First-principles data

compound	symmetry	measured	method	result
triclinic CeCl3·7H2O	P-1	formation enthalpy -3169 kJ/mol for CeCl3(H2O)7 (298 K)	r²SCAN+rVV10	formation energy -1.36 eV/atom
monoclinic La5O12V2	C2	-	r²SCAN+U shifted to the HSE06 gap	refractive index at long wavelengths 2.07; electronic permittivity 4.28; refractive index at 589 nm 2.13; birefringence at long wavelengths 0.132; birefringence at 589 nm 0.152; Abbe number 22
triclinic C16H11NO2	P-1	-	r²SCAN+rVV10	electrons per atom (filled shells, N 2p) 3.6; band centre from the valence band top (filled shells, N 2p) -4.41 eV
monoclinic BaO8P2Pt	C2/m	-	r2SCAN	electrons per atom (filled shells, O 2p) 5.0; band centre from the valence band top (filled shells, O 2p) -3.78 eV